First-principles data

According to HSE06, monoclinic Ba₄PI₅ (space group C2/m, no. 12) has a calculated Eg of 2.46 eV.
At the PBEsol level, rhombohedral KCl₃ (potassium trichloride) (space group R3̄m, no. 166) shows a lowest q = 0 optical phonon frequency ν_opt (minus sign if imaginary) of 72.03 1/cm.
According to PBEsol+DMFT, tetragonal VNb₂ (space group I4/mmm, no. 139) has a calculated Eg of 0.00 eV.
At the LDA level, AuRhO2 (space group P63/mmc) shows a C33 of 415.7 GPa, a C44 of 25.27 GPa, a Poisson's ratio (Hill) of 0.397, a polycrystalline longitudinal sound velocity of 4.944 km/s, a shear sound speed (polycrystalline) of 2.042 km/s and a Debye temperature derived from elastic moduli of 298.9 K.